First-principles data

hafnium(IV) oxide (Pmn21), [100]–[010] shear strain: +1.12% by DFT-r2SCAN → strain energy E_s 0.399 meV/atom, shear component of the stress tensor 1.023 GPa
Na2MgSiSe4 (I-42m) by DFT-HSE06 → length of lattice vector a 7.577 Å, c-axis lattice parameter 6.537 Å, volumetric mass density 3.666 g/cm3, avg. NN distance r_NN 2.541 Å